Simulation summary

ruthenium niobium nitride Ru2NbN2 in No. 160 / LDA (remark: doubtful: it includes the strain energy of another functional's geometry) / energy of formation: -0.03 eV per atom
FeNaAsO4 in No. 148 / PBE+U / energy of formation: -1.73 eV per atom
lithium tin hydride LiSnH3 in No. 99 / PBE (remark: doubtful: it relaxed to a cell whose proportions differ from the given one's by over 8%) / energy of formation: 0.22 eV per atom
K2AgBr3 in P-3m1 / PBEsol / energy of formation: -1.34 eV per atom